Simulation summary

We ran HSE06 on Ti2NiSi2 [P4/mbm] and found that its K$_{0}$ is 177 GPa. We ran PBEsol on O$_{6}$RuSrTe [No. 149] and found that its K$_{0}$ is 101 GPa. We ran PET-MAD-S 1.6 (machine-learned potential) on CaAuZn2 [R3m] and found that its K$_{0}$ is 51 GPa. We ran PET-OMAD-S (machine-learned potential) on PdZn7 [Fm-3m] and found that its K$_{0}$ is 104 GPa. When ordered LuScS$_{2}$Br$_{1.5}$Cl$_{0.5}$ [No. 42] is calculated with PET-OMAD-S+D3(BJ) (machine-learned potential), the K$_{0}$ is 30 GPa. When MnOSn$_{3}$ [No. 221] is calculated with PBEsol, the K$_{0}$ is 66 GPa. When C$_{2}$GeInMo$_{4}$ [No. 187] is calculated with PET-MAD-S 1.6 (machine-learned potential), the K$_{0}$ is 175 GPa. We ran PBEsol on Mg$_{5}$Zr$_{3}$ [No. 139] and found that its K$_{0}$ is 62 GPa. We ran PBEsol on AuCu$_{4}$In [No. 156] and found that its K$_{0}$ is 130 GPa. We ran r2SCAN on BiInTe$_{2}$ [No. 166] and found that its K$_{0}$ is 33 GPa. We ran PBEsol on Nb$_{5}$Ni [No. 65] and found that its K$_{0}$ is 189 GPa. When Cl$_{4}$K$_{2}$Pt [No. 123] is calculated with PBEsol, the K$_{0}$ is 14 GPa. We ran PBEsol on AsBaPRh$_{2}$ [No. 107] and found that its K$_{0}$ is 90 GPa. We ran MACE-MPA-0+D3(BJ) (machine-learned potential) on AlBrClI [No. 1] and found that its K$_{0}$ is 18 GPa. When Al$_{4}$Cu$_{3}$Rh [No. 123] is calculated with PBEsol, the K$_{0}$ is 148 GPa. When BiLaNa$_{2}$Te$_{4}$ [No. 10] is calculated with PBEsol, the K$_{0}$ is 29 GPa.